Calculated properties

formula & symmetry & system & theory & remark & result \\
\hline
r-TiO$_{2}$ (rutile phase) & - & (100) film strained 25% of the way to the lattice of RhO2, space group Pnnm & DFT-LDA & not checked against measurements & strain-induced energy change ΔE from the zero-stress state 5.6 meV per formula unit; avg. in-plane stress (tensile +, compressive −) 2.1 GPa; in-plane film strain due to the basal lattice mismatch (positive if tensile) -0.68 %; film in-plane strain set through cell parameter c (positive in tension) 1.21 % \\
dried non-crystalline SiO$_{2}$ with strained, surface-exposed Si and free OH at an areal density of 1.4 nm⁻² & - & C atom (bonded to 3 H and Si; C-Si 1.87 Å; one of 5 alike) of intact adsorbed SiMe3(NHSiMe3), adsorbate coverage of 0.69 per nm² & PBEsol ΔSCF on r2SCAN+rVV10 geometries & not checked against measurements; one small patch, and a learned potential made the glass; the surface is metastable, as it has a lower form & core-level C 1s binding-energy shift (relative to C bonded to 3 H and Si in gaseous SiMe3(NHSiMe3)) 1.03 eV \\
isolated neutral Ca–Os atom pair & - & lowest-energy state found, with respect to the isolated atoms & scalar-relativistic LDA & not checked against measurements; lacks spin-orbit coupling, which matters here & interatomic potential at 1 Å 131.7 eV; interatomic potential at 1.1 Å 79.91 eV; interatomic potential at 1.2 Å 48.00 eV; interatomic potential at 1.3 Å 27.90 eV; interatomic potential at 1.4 Å 15.27 eV; interatomic potential at 1.5 Å 7.517 eV \\
2H-WS$_{2}$ & - & interstitial magnesium (Mg$_\text{i}$) & DD-RSH-CAM & a lower state may be missing; a less sure level; may be too deep; a charge may not be stable; this method missed its lab check & (2+/+) thermodynamic transition level above the valence band edge 1.07 eV; (2+/+) thermodynamic transition level below the conduction band edge 0.55 eV; (+/0) thermodynamic transition level above the valence band edge 1.29 eV; donor ionization energy (+/0) 0.32 eV \\
Ru(0001) slab with an ordered (2×2) overlayer of O adatoms in threefold hcp positions (¼ monolayer) & - & O atom (bonded to H and S; donating an H bond to O) of intact adsorbed MeSO3H, adsorbate coverage of 0.99 per nm² & RPBE ΔSCF on r2SCAN+rVV10 geometries & not checked against measurements; at best metastable, as a reacted form is lower & core-level O 1s binding-energy shift (relative to O bonded to H and S in gaseous MeSO3H, after adding the adsorbate-free surface's work function) -2.08 eV \\
tetragonal CuAl$_{2}$ & I4/mcm & freestanding 1.35-nm-diameter nanowire oriented along the [100] direction, wire stoichiometry Al$_{40}$Cu$_{20}$, 60 atoms in the 1D unit cell & RPBE on rescaled r2SCAN geometries & partly reconstructed from the ideal cut & density of states at the Fermi level 0.495 states/(eV atom) \\
hexagonal AlN & P6$_{3}$mc & (10$\bar{1}$0) cleavage through a layer of interstitial Li, hexagonal wurtzite, lithium sheet concentration 1.62 atoms per nm² or 1 for every 4 primitive 2D cells, uncharged cell, split between atomic planes spaced 1.79 Å, each surface exposing both Al and N & r²SCAN & not checked against measurements; may depend on the slab's thickness & E$_{seg}$ per Li atom (bulk → relaxed cleavage surface, negative values weaken cohesion) -4.82 eV; relative change in relaxed cleavage energy compared with the pristine crystal -25.8 %; relaxed cleavage energy (sum over both faces) 3.59 J m-2 \\
gaseous FeCp(CO)2⁻ & - & singlet, anion of: dicarbonyl(cyclopentadienyl)iron & r2SCAN-D4//ωB97X-D3(BJ) & the triplet is spin-contaminated, so the true gap may differ much & ΔE$_{elec}$(triplet − singlet) 0.90 eV \\